{"formula": "SiGe (space group F-43m) doped with 3.7×10²⁰ cm⁻³ B occupying 1.56% of the Ge sublattice", "case": "ordered alloy, periodically repeated neutral dopants, lattice constants fixed at the undoped r2SCAN values, no SOC", "xc": "LAK on r²SCAN geometries", "remark": "not checked against measurements", "Fermi level below the valence band edge (undoped host with as many holes in rigid bands) [eV]": 0.187, "density of states at the Fermi level (undoped host with as many holes in rigid bands) [per eV per cm³]": 3.1e+21}
{"formula": "crystalline silicon (Fd-3m) doped to 1.5×10²¹ cm⁻³ with substitutional gallium (3.12 atomic percent)", "case": "periodic charge-neutral doping, pristine r2SCAN lattice constants, SOC not included", "xc": "TASK on r²SCAN geometries", "remark": "not checked against measurements", "Fermi level below the valence band edge (undoped host with as many holes in rigid bands) [eV]": 0.445, "density of states at the Fermi level (undoped host with as many holes in rigid bands) [per eV per cm³]": 5.7e+21}
{"formula": "InAs (F-43m) with Ge on 3.7% of the As sites (6.6×10²⁰ cm⁻³)", "case": "periodic array of neutral dopants, at the undoped r2SCAN+rVV10 lattice, no spin-orbit coupling", "xc": "HSE06 on r²SCAN geometries", "remark": "not checked against measurements", "Fermi level below the valence band edge [eV]": 0.214, "Fermi level below the conduction band edge [eV]": 0.519}
{"formula": "Ge (Fd-3m) with Ga on 3.12% of the Ge sites (1.4×10²¹ cm⁻³)", "case": "periodic array of neutral dopants, at the undoped r2SCAN lattice, no spin-orbit coupling, conduction band edge taken at L", "xc": "TASK on r²SCAN geometries", "remark": "not checked against measurements", "Fermi level below the valence band edge (undoped host with as many holes in rigid bands) [eV]": 0.543, "density of states at the Fermi level (undoped host with as many holes in rigid bands) [per eV per cm³]": 4.4e+21}